BaSrSbCl [No. 160] | DFT (PBEsol) | volume per atom: 35.7 Å3/atom